Simulation summary

formula	system	functional	remark	result
reaction Ru(cymene)(chd)* → Ru(cyclo[C(CH(CH3)2)CHCHC(CH2)CHCH])(chd)* + H* on Ru(0001)	chd: 1,3-cyclohexadiene, cymene: p-cymene	harmonic transition-state theory on r²SCAN+rVV10//rev-vdW-DF2	the same calculation in rev-vdW-DF2 missed its lab check on barriers	200 °C forward rate constant, log10(k/s⁻¹) 10.3; 300 °C forward rate constant, log10(k/s⁻¹) 10.8; 400 °C forward rate constant, log10(k/s⁻¹) 11.2; log10 of the site-normalized backward rate constant in s⁻¹ at unit coverages, 300 °C -17.5; log10 of the reactive sticking coefficient at 300 °C 0.0
formation of cyclo[CCHCHCHCH]* and H* from a chemisorbed Cp ligand on Mo(110)	-	harmonic transition-state theory on optB88-vdW//rev-vdW-DF2	the same calculation in rev-vdW-DF2 missed its lab check on barriers	200 °C forward rate constant, log10(k/s⁻¹) 5.7; 300 °C forward rate constant, log10(k/s⁻¹) 6.9; 400 °C forward rate constant, log10(k/s⁻¹) 7.8; log10 of the site-normalized backward rate constant in s⁻¹ at unit coverages, 300 °C 3.6